formula & space group & case & functional & remark & surface energy γ [J m⁻²] \\
\hline
Al₃Co₂Mn(110) surface & P4/mmm & 4.0 Å slab & DFT-HSE06 & doubtful: it includes the strain energy of another functional's geometry & 1.5 \\
ZrPdSn & Pnma & (010) surface, 9.0 Å film & vdW-DF3-opt2 & doubtful: it includes the strain energy of another functional's geometry & 1.6 \\
Al₃Ni₅(100) surface & Pbam & 4.9 Å slab & BLYP & doubtful: it includes the strain energy of another functional's geometry & 1.7 \\
Fe2Co3Pd3 & P3m1 & (11-20) surface, 4.0 Å film & DFT-PBEsol & - & 2.3 \\